Computed values

r2SCAN+rVV10 run on barium lead telluride (BaPbTe) (P4/nmm, tetragonal) finished: calculated density = 6.60 g/cc, energy relative to competing phases = 76 meV atom⁻¹, cohesive energy of the solid = 3.94 eV per atom, total DOS at the Fermi energy = 0.26 per eV per atom
GGA-PBEsol run on iron zirconium telluride (FeZrTe) (F-43m, cubic) finished: calculated density = 8.40 g/cc, energy relative to competing phases = 38 meV atom⁻¹
r²SCAN run on Eu2Cu3Ag6In8 (R-3m) finished: calculated density = 8.84 g/cc, energy relative to competing phases = 34 meV atom⁻¹, cohesive energy of the solid = 2.98 eV per atom, total DOS at the Fermi energy = 0.44 per eV per atom
r2SCAN+rVV10 run on Sr2Ca4SnGeS8 (Cm, monoclinic) finished: calculated density = 3.35 g/cc, energy relative to competing phases = 37 meV atom⁻¹, cohesive energy of the solid = 4.75 eV per atom
r²SCAN run on YRh2In intermetallic (Fm-3m, cubic) finished: calculated density = 9.47 g/cc, energy relative to competing phases = -44 meV atom⁻¹, cohesive energy of the solid = 5.16 eV per atom, total DOS at the Fermi energy = 0.25 per eV per atom
r2SCAN+rVV10 run on Cd3ZnGe2Te4Se2 (R3m, rhombohedral) finished: calculated density = 5.81 g/cc, cohesive energy of the solid = 2.83 eV per atom
r²SCAN run on WC-type MoN (P-6m2) finished: calculated density = 9.06 g/cc, energy relative to competing phases = 138 meV atom⁻¹, cohesive energy of the solid = 5.61 eV per atom, total DOS at the Fermi energy = 0.53 per eV per atom [observed: MoN (hexagonal): density = 9.18 g/cm³ (theoretical density)]
r²SCAN run on ScO (P63/mmc) finished: calculated density = 4.58 g/cc, cohesive energy of the solid = 6.57 eV per atom, total DOS at the Fermi energy = 0.299 per eV per atom
r2SCAN+rVV10 run on Ge3Se2I2 (R-3m, rhombohedral) finished: calculated density = 5.48 g/cc, energy relative to competing phases = 59 meV atom⁻¹, cohesive energy of the solid = 3.14 eV per atom
r2SCAN+D4 run on Ta5C4S2 (R-3m, rhombohedral) finished: calculated density = 11.61 g/cc, energy relative to competing phases = 34 meV atom⁻¹, total DOS at the Fermi energy = 0.37 per eV per atom
r²SCAN run on Sc6ReRu7Sn2 intermetallic (R-3m, rhombohedral) finished: calculated density = 8.91 g/cc, cohesive energy of the solid = 5.60 eV per atom, total DOS at the Fermi energy = 0.741 per eV per atom
r²SCAN run on Rh2Ga9 intermetallic (I4/m, tetragonal) finished: calculated density = 7.27 g/cc, energy relative to competing phases = 94 meV atom⁻¹, cohesive energy of the solid = 3.56 eV per atom, total DOS at the Fermi energy = 0.37 per eV per atom
r²SCAN run on barium aluminum silicide (Ba3Al7Si16) (P-43n, cubic) finished: calculated density = 2.94 g/cc, energy relative to competing phases = 75 meV atom⁻¹, cohesive energy of the solid = 4.21 eV per atom, total DOS at the Fermi energy = 0.28 per eV per atom
r2SCAN+rVV10 run on cerium(IV) molybdate (P-3m1, trigonal) finished: calculated density = 4.62 g/cc, energy relative to competing phases = 52 meV atom⁻¹, cohesive energy of the solid = 6.06 eV per atom
r²SCAN run on hexagonal tantalum diboride finished: calculated density = 12.30 g/cc, energy relative to competing phases = 66 meV atom⁻¹, cohesive energy of the solid = 7.42 eV per atom, total DOS at the Fermi energy = 0.31 per eV per atom [observed: density = 12.58 g/cm³, cohesive energy = 7.37 eV per atom (hexagonal, atomization energy from thermochemical data at 298 K)]
r²SCAN run on strontium hafnium nitride (SrHf2N3) (P-3m1, trigonal) finished: calculated density = 10.17 g/cc, energy relative to competing phases = -9 meV atom⁻¹, cohesive energy of the solid = 6.57 eV per atom, total DOS at the Fermi energy = 0.20 per eV per atom
r2SCAN+rVV10 run on K6Hf2TiTe6Cl3 (P-31m, trigonal) finished: calculated density = 4.59 g/cc, energy relative to competing phases = 18 meV atom⁻¹, cohesive energy of the solid = 3.85 eV per atom
r²SCAN run on AgScS2 (R-3m) finished: calculated density = 4.63 g/cc, energy relative to competing phases = 29 meV atom⁻¹, cohesive energy of the solid = 4.60 eV per atom
r²SCAN run on yttrium zirconium nitride (YZr5N6) (C2/m, monoclinic) finished: calculated density = 7.02 g/cc, energy relative to competing phases = 22 meV atom⁻¹, cohesive energy of the solid = 7.04 eV per atom, total DOS at the Fermi energy = 0.31 per eV per atom
r2SCAN+rVV10 run on Si3(BO3)4 (F-43c, cubic) finished: calculated density = 1.87 g/cc, energy relative to competing phases = 64 meV atom⁻¹, cohesive energy of the solid = 6.59 eV per atom
r2SCAN+rVV10 run on cesium rubidium tin phosphide (CsRb4SnP3) (P2_1/c, monoclinic) finished: calculated density = 3.74 g/cc, energy relative to competing phases = 13 meV atom⁻¹, cohesive energy of the solid = 2.51 eV per atom
r²SCAN run on ZnBeS2 (R3m) finished: calculated density = 3.39 g/cc, energy relative to competing phases = 51 meV atom⁻¹, cohesive energy of the solid = 3.85 eV per atom
r2SCAN+rVV10 run on magnesium zinc selenide (MgZnSe2) (Pmn2_1, orthorhombic) finished: calculated density = 4.25 g/cc, energy relative to competing phases = 25 meV atom⁻¹, cohesive energy of the solid = 3.35 eV per atom
r²SCAN run on Ba5Au(PO4)3 (P6_3/m, hexagonal) finished: calculated density = 5.43 g/cc, energy relative to competing phases = 24 meV atom⁻¹, cohesive energy of the solid = 5.70 eV per atom